DFT (r2SCAN) predicts that LiCaSn in P-6m2 has a mean density of states in a window of roughly ±0.4 eV centred on EF of 0.429 states/eV per atom.

DFT (r2SCAN) predicts that a neutral Al_{Sc} center (next to 4 Al and 8 Pd) in Sc2Pd3Al3 in P-4m2 (32-atom simulation cell) has a mean density of states in a window of roughly ±0.4 eV centred on EF of 0.611 states/eV per atom.

PET-MAD-S 1.6+D3(BJ) (machine-learned potential) gives BiSbSeTe2 in R3m (remark: without LO-TO splitting) a highest Γ-point phonon frequency of 176 cm^-1.

DFT (PBE) predicts that the (010) surface of ordered In0.5Ga0.25Al0.25P in Cm (d_slab = 10.0 Å) (remark: doubtful: it includes the strain energy of another functional's geometry) has a surface formation energy of 0.6 J/m2.

MS2 predicts that ZrGeO4 in Cmmm has a calculated largest spacing between adjacent energy levels near the Fermi level of 1.736 eV and a calculated ε(lowest unoccupied) − ε(highest occupied) of 1.736 eV.

DFT (PBE) gives a 2D sheet of 1T-PtSe2 (3-layer) a work function Φ of 4.7 eV.

DFT (PBEsol) predicts that a Ba_{La} center in rocksalt LaP (1 out of 16) has a lattice constant a of 6.006 angstrom, a mean dopant–neighbour distance over the 6 closest atoms of 3.112 angstrom and a per-atom volume change ΔV/V0 of 1.394 %.

DFT (r2SCAN) gives a B_{C} center (site 2 of 2) in Si2CGe in P3m1 (with 25% boron) a mean density of states in a window of roughly ±0.4 eV centred on EF of 0.144 states/eV per atom.

GFN1-xTB (tight binding) gives a P_{Se} center (next to 2 Re and 1 W) in W3ReS6Se2 in Cm (with 25% phosphorus) (remark: doubtful: it relaxed to a cell whose proportions differ from the given one's by over 8%) a mean density of states in a window of roughly ±0.4 eV centred on EF of 0.134 states/eV per atom.

DFT (r2SCAN) predicts that a thin (001)-oriented layer of SrTe (ca. 13 Å thick, outermost strontium exchanged for tin) has a CBM depth below vacuum of 4.0 eV.

revPBE predicts that a thin (100)-oriented layer of CoAl6 (parent-cubic {310} orientation, thickness of about 9 Å, with replacement of the outermost aluminum by ruthenium) has a work function Φ of 4.5 eV.

AM05 gives the (001) surface of zeta-Fe2N-type W2C (d_slab = 7.8 Å) a mean density of states in a window of roughly ±0.2 eV centred on EF of 0.615 states/eV per atom.

rSCAN gives a 2D sheet of WSSe in R3m (2-layer) (remark: doubtful) a CBM depth below vacuum of 4.7 eV.

AM05 predicts that the (001) surface of W2MoSi6 in C222 (d_slab = 13.3 Å) (remark: doubtful: it includes the strain energy of another functional's geometry) has a surface formation energy of 2.4 J/m2.

DFT (r2SCAN) predicts that the (010) surface of Fe3NiSi2 in Amm2 (d_slab = 7.8 Å) has a mean density of states in a window of roughly ±0.2 eV centred on EF of 0.525 states/eV per atom, a DOS spin polarization near EF of -44.91 % and a largest single-site spin moment (m_max) of 2.560 μ_B.

SevenNet-0 (machine-learned potential) predicts that the (010) surface of ordered Ta0.5Nb0.5P in Pmm2 (d_slab = 11.6 Å) has a surface formation energy of 2.1 J/m2.

rigid-ion Morse (force field) predicts that the (110) surface of antifluorite Li2O (d_slab = 11.5 Å) has a surface formation energy of 0.9 J/m2.

DFT-LDA gives a 2D sheet of LiGaCl4 in C2/m (2-layer) a CBM depth below vacuum of 4.9 eV.

WC predicts that the (001) surface of ordered Zr0.5Ti0.5O2 in P2/c (d_slab = 7.6 Å) (remark: doubtful: it includes the strain energy of another functional's geometry) has a surface formation energy of 1.2 J/m2.

HSE06@PBE predicts that the (110) surface of zinc-blende CdTe in F-43m (6.8 Å film) has a calculated bandgap of 2.2 eV. When CdTe (F-43m) is measured, the band gap is 1.4 eV (p-type electrode).

HSE06@PBE predicts that the (110) surface of rock-salt SrSe in Fm-3m (6.6 Å film) has a calculated min. direct gap of 2.013 eV. When bulk SrSe (NaCl structure, Fm-3m) is measured, the smallest direct gap is 4.47 eV (2 K, at X).

DFT (PBEsol) gives the (10-10) surface of hcp Al in P6_3/mmc (d_slab = 12.3 Å) a mean nearest-neighbour distance of 2.799 angstrom, an extent of the slab's atomic coordinates along the surface normal of 10.39 angstrom and a closest atom–atom distance of 2.785 angstrom.

rVV10 gives a neutral Se_{Mo} center in TiMoSe2Te2 in P3m1 (24-atom simulation cell) a mean density of states in a window of roughly ±0.4 eV centred on EF of 0.620 states/eV per atom.

PET-MAD-S 1.6 (machine-learned potential) gives SrTa2NbC6 in Cm a cell volume per atom of 12 A^3/atom.

PBE0@PBE predicts that a 2D sheet of ordered InTe0.25Se0.625S0.125 in Pm (2-layer) has a calculated min. direct gap of 2.225 eV.

DFT-LDA gives the (111) surface of L12 MnPt3 in Pm-3m (20.1 Å film) a magnetic moment of 1.0 μB/atom.

PBE+D3(BJ) gives a neutral S_{Se} center (site 4 of 4) in ordered W0.5Mo0.5SSe in P1 (24 atoms per supercell, pure elements as reference) (remark: doubtful: it relaxed to a cell whose proportions differ from the given one's by over 8%) an E_form of -0.5 eV.

DFT (PBE) gives the (110) surface of L21 CrRu2Si (d_slab = 8.3 Å) (remark: not the ground state) a magnetic moment of 0.5 μB/atom.

DFT-LDA predicts that a 2D sheet of ordered GaSe0.5S0.5 in R3m (3-layer) (remark: doubtful) has a valence band maximum below the vacuum level of 5.1 eV.

HSE06@PBE gives the (10-10) surface of greenockite (CdS) (d_slab = 7.3 Å) a valence band maximum below the vacuum level of 6.6 eV. In the lab, CdS (P63mc) shows an ionisation energy of 7.21 eV.

DFT-LDA predicts that a Sb_{Si} center in MnSiN2 in Pna2_1 (1 out of 8) has a total magnetization of the cell of 1 μ_B and a largest single-site spin moment (m_max) of 4.430 μ_B.

LAK gives TaTiNb2O8 in Pmmm a magnetic moment of 0.2 μB/atom.